Calculated properties

At the r2SCAN+D3(BJ) level, C10Br8N2 in P2_1/c (at 3 GPa) shows a volume of 18 Å³/atom.
At the PBEsol+DMFT level, RbBaRhF6 in F-43m shows a largest lasting moment of a d shell in the paramagnet of 0.000 μB and a largest instantaneous moment of a d shell of 0.808 μB.